DFT results

- reaction Mo((CH3)3CN)2Cl2(g) + chd(g) → Mo(s) + C6H6(g) + 2 CH3C(CH2)CH3(g) + H2(g) + N2(g) + 2 HCl(g), chd: 1,3-cyclohexadiene: ωB97M-V with measured sublimation enthalpies (remark: this method missed its lab check) reaction enthalpy ΔH at T = 298 K 0.56 eV
- the reaction Ru(dmpd)2(g) + 8 O3(g) → Ru(s) + 10 CO2(g) + 4 CO(g) + 11 H2(g), dmpd: 2,4-dimethylpentadienyl: ωB97M(2) with measured sublimation enthalpies (remark: the same calculation in ωB97M-V missed its lab check) reaction enthalpy ΔH at T = 298 K -60.29 eV